First-principles data

## amorphous Fe53Si19Ta18Co10
r²SCAN results
remark: a learned potential made the glass
material density: 9.501 g/cm³
⟨CN⟩: 12.4
mean bond distance: 2.638 Å
formation energy: -0.0724 eV per atom

## a-Si₀.₆Al₀.₂₄La₀.₁₆O₀.₆₇N₀.₇₅
r²SCAN results
remark: a learned potential made the glass
static relative permittivity ε_r: 11.4

## a-Y₂O₃–TiO₂ (57.5 mol% Y₂O₃, 42.5 mol% TiO₂)
r2SCAN+rVV10 results
remark: a learned potential made the glass
material density: 4.967 g/cm³
modulus of elasticity: 124 GPa
mean cationic coordination number ⟨CN⟩: 6.36
mean bond distance: 2.220 Å
formation energy: -3.74 eV per atom

## a-As₄₂Sb₆Se₅₂ (at.%)
r2SCAN with HSE06's shift results
remark: a learned potential made the glass; this method failed a lab check: Tauc gap, between like materials
theoretical Tauc bandgap E_g: 1.35 eV

## amorphous Hf86Ti9La5 oxide
r2SCAN with HSE06's shift results
remark: a learned potential made the glass
theoretical Tauc bandgap E_g: 4.51 eV
RI at 633 nm: 2.129

## a-Ag₅As₆Se₈₉ (at.%)
r2SCAN+rVV10 results
remark: a learned potential made the glass
material density: 4.539 g/cm³
modulus of elasticity: 14.5 GPa
⟨CN⟩: 2.30
mean bond distance: 2.427 Å
formation energy: 0.0736 eV per atom

## a-S₇₀As₃₀
r²SCAN results
remark: a learned potential made the glass
static relative permittivity ε_r: 7.62

## a-HfO₂–ZrO₂–Y₂O₃ (42.8 mol% HfO₂, 41.6 mol% ZrO₂, 15.6 mol% Y₂O₃)
r²SCAN results
remark: a learned potential made the glass
static relative permittivity ε_r: 22.0

## a-In₂O₃-SnO₂-Ga₂O₃ (molar ratio 55:33.3:11.7)
r2SCAN+rVV10 results
remark: a learned potential made the glass
material density: 6.692 g/cm³
modulus of elasticity: 113 GPa
mean cationic coordination number ⟨CN⟩: 5.62
mean bond distance: 2.114 Å
formation energy: -1.81 eV per atom

## amorphous Hf61Al31La8 oxide
r²SCAN results
remark: a learned potential made the glass
static relative permittivity ε_r: 17.1

## a-Nb₂O₅–TiO₂–Ga₂O₃ (45.7 mol% Nb₂O₅, 42.5 mol% TiO₂, 11.8 mol% Ga₂O₃)
r2SCAN with HSE06's shift results
remark: a learned potential made the glass
theoretical Tauc bandgap E_g: 4.16 eV
RI at 633 nm: 2.180

## a-Al₂O₃–CaO (34.2 mol% Al₂O₃, 65.8 mol% CaO)
r²SCAN results
remark: a learned potential made the glass
static relative permittivity ε_r: 10.0